Simulation summary

N,Cl-codoped tetragonal ZrO2 (P42/nmc) with anion-site fractions of 3.12% N and 3.12% Cl, relaxed lattice, Zr32O60N2Cl2 simulation cell by hybrid DFT (HSE06) (remark: the same calculation in r2SCAN+rVV10 missed its lab check; the tetragonal cell is distorted, and is tetragonal only on average; linear only in small fields; functionals disagree widely) → ε_r^S (static, mean) 42.0, minimum principal value of the static relative permittivity tensor at fixed strain 20.7, intermediate principal value of the clamped static dielectric tensor 40.4, highest principal static k value at fixed strain 64.9
tetragonal (P42/nmc) ZrO2 with Ba on 6.25% of the cation sites and Nb on 12.5% of the cation sites, stress-free, one quasi-random Zr26Nb4Ba2O64 cell by DFT-PBEsol (remark: the same calculation in r2SCAN+rVV10 missed its lab check; the tetragonal cell is distorted, and is tetragonal only on average; the cell is held, and may deform if free) → ε_r^S (static, mean) 37.4, minimum principal value of the static relative permittivity tensor at fixed strain 21.5, intermediate principal value of the clamped static dielectric tensor 39.5, highest principal static k value at fixed strain 51.2
(Mg, W) co-doped BaZrO3 perovskite (1 Mg and 1 W on Zr sites per 8 f.u.), lowest-energy arrangement found, stress-free relaxation, SG C2/m, pseudocubic axes chosen so a ≤ b ≤ c, single domain at 0 K with strain fixed by DFT (LDA) (remark: the same calculation in r2SCAN+rVV10 missed its lab check) → average static permittivity ⟨ε_s⟩ 64.6, ε_a(0) 74.3, static ε_r along b 74.3, total (ionic + electronic) dielectric constant in the c direction 45.2
rock-salt MgO with 2 Al on Mg sites and 1 Mg vacancy in a 16-formula-unit supercell, lowest-energy arrangement found, stress-free relaxation, SG I4/mmm, pseudocubic axes chosen so a ≤ b ≤ c, single domain at 0 K with strain fixed by DFT (LDA) (remark: the same calculation in r2SCAN+rVV10 missed its lab check; r2SCAN+rVV10 misses the rise in permittivity seen in real (Be,Mg)O films) → average static permittivity ⟨ε_s⟩ 12.3, ε_a(0) 17.7, static ε_r along b 9.59, total (ionic + electronic) dielectric constant in the c direction 9.59
perovskite (BaZrO3)_8 cell with 1 Ba missing and W occupying 1 of the Zr positions, lowest-energy arrangement found, stress-free relaxation, SG R3m, pseudocubic axes chosen so a ≤ b ≤ c, single domain at 0 K with strain fixed by DFT (LDA) (remark: the same calculation in r2SCAN+rVV10 missed its lab check) → average static permittivity ⟨ε_s⟩ 44.1, ε_a(0) 44.1, static ε_r along b 44.1, total (ionic + electronic) dielectric constant in the c direction 44.1
polar orthorhombic (Pca21) HfO2 with La on 12.5% of the cation sites and compensating vacancies on 3.12% of the O sites, (001) layer biaxially strained by +2%, one Hf28La4O62 quasirandom cell, no configurational averaging by DFT-PBEsol (remark: not checked against measurements; the polar phase is strongly distorted) → ε_r^S (static, mean) 28.1, out-of-plane static relative permittivity of the film, strain-clamped 30.5, mean optical dielectric constant 5.03, clamped static relative permittivity along a (long axis) 23.3, static dielectric tensor component ε_22 at constant strain 30.4, κ along the polar axis c (static, fixed strain) 30.5
tetragonal (P42/nmc) ZrO2 with V on 3.12% of the cation sites and N on 1.56% of the anion sites, stress-free, one quasi-random Zr31VO63N cell by r²SCAN+rVV10 (remark: this method missed its lab check) → ε_r^S (static, mean) 45.8, minimum principal value of the static relative permittivity tensor at fixed strain 19.1, intermediate principal value of the clamped static dielectric tensor 58.4, highest principal static k value at fixed strain 59.9
16-formula-unit anatase TiO2 cell containing 1 P_Ti and 1 N_O, lowest in energy of the arrangements tried, relaxed to σ_ij = 0, P1 space group, ideal anatase frame with a ≤ b, one domain, fixed-strain response at 0 K by DFT-PBEsol (remark: the same calculation in r2SCAN+rVV10 missed its lab check; the cell is polar, so this may be a frozen ferroelectric's response) → average static permittivity ⟨ε_s⟩ 45.3, ε_a(0) 54.0, static ε_r along b 55.8, total (ionic + electronic) dielectric constant in the c direction 26.0
Sc/W co-doped tetragonal ZrO2 (P42/nmc) with 6.25% Sc and 3.12% W on the cation sites, 0 GPa, Zr29Sc2WO64 quasirandom supercell, single configuration by DFT (r2SCAN) (remark: the same calculation in r2SCAN+rVV10 missed its lab check; the cell is held, and may deform if free) → ε_r^S (static, mean) 54.8, minimum principal value of the static relative permittivity tensor at fixed strain 19.3, intermediate principal value of the clamped static dielectric tensor 66.3, highest principal static k value at fixed strain 78.9
polar orthorhombic (Pca21) ZrO2 with Al on 6.25% of the cation sites and Cl on 3.12% of the anion sites, stress-free, one quasi-random Zr30Al2O62Cl2 cell by DFT-PBEsol → ε_r^S (static, mean) 27.6, clamped static relative permittivity along a (long axis) 21.1, static dielectric tensor component ε_22 at constant strain 29.8, κ along the polar axis c (static, fixed strain) 31.7
Y/V co-doped tetragonal ZrO2 (P42/nmc) with 6.25% Y and 6.25% V on the cation sites, 0 GPa, Zr28Y2V2O64 quasirandom supercell, single configuration by DFT-PBEsol (remark: the same calculation in r2SCAN+rVV10 missed its lab check) → ε_r^S (static, mean) 39.8, minimum principal value of the static relative permittivity tensor at fixed strain 25.1, intermediate principal value of the clamped static dielectric tensor 44.3, highest principal static k value at fixed strain 50.0
monoclinic (P21/c) ZrO2 where V occupies 6.25% of the cation sites and N occupies 3.12% of the anion sites, 0 GPa, Zr30V2O62N2 quasirandom supercell, single configuration by DFT-PBEsol → ε_r^S (static, mean) 21.5, minimum principal value of the static relative permittivity tensor at fixed strain 18.4, intermediate principal value of the clamped static dielectric tensor 23.0, highest principal static k value at fixed strain 23.2
tetragonal (P42/nmc) HfO2:Y,H with Y at a cation-site fraction of 6.25% and H at an anion-site fraction of 3.12%, 0 GPa, Hf30Y2O62H2 quasirandom supercell, single configuration by r²SCAN+rVV10 (remark: this method missed its lab check; linear only in small fields) → ε_r^S (static, mean) 69.7, minimum principal value of the static relative permittivity tensor at fixed strain 18.5, intermediate principal value of the clamped static dielectric tensor 79.2, highest principal static k value at fixed strain 111.3
tetragonal (P42/nmc) HfO2 with Y on 12.5% of the cation sites and compensating vacancies on 3.12% of the O sites, clamped to the polar phase's (111) plane at -2% biaxial strain, in its own lowest orientation, one quasi-random Hf28Y4O62 cell by DFT (LDA) (remark: the same calculation in r2SCAN+rVV10 missed its lab check; the tetragonal cell is distorted, and is tetragonal only on average) → ε_r^S (static, mean) 36.8, strain-clamped static relative permittivity normal to the film, c axis at about 55° to the normal 51.3, minimum principal value of the static relative permittivity tensor at fixed strain 24.4, intermediate principal value of the clamped static dielectric tensor 28.2, highest principal static k value at fixed strain 57.7
tetragonal (P42/nmc) Hf0.5Zr0.5O2 with La on 12.5% of the cation sites and Mo on 6.25% of the cation sites, stress-free, one quasi-random Hf13Zr13La4Mo2O64 cell by DFT (r2SCAN) (remark: the same calculation in r2SCAN+rVV10 missed its lab check; the tetragonal cell is distorted, and is tetragonal only on average) → ε_r^S (static, mean) 34.7, minimum principal value of the static relative permittivity tensor at fixed strain 22.7, intermediate principal value of the clamped static dielectric tensor 38.2, highest principal static k value at fixed strain 43.4
ZrO2:Sn (Pca2₁, Sn on 6.25% of cation sites), (111) layer biaxially strained by 0%, one Zr30Sn2O64 quasirandom cell, no configurational averaging by DFT-PBEsol (remark: not checked against measurements) → ε_r^S (static, mean) 26.2, out-of-plane static relative permittivity of the film, strain-clamped 25.7, mean optical dielectric constant 5.50, clamped static relative permittivity along a (long axis) 22.1, static dielectric tensor component ε_22 at constant strain 28.2, κ along the polar axis c (static, fixed strain) 28.2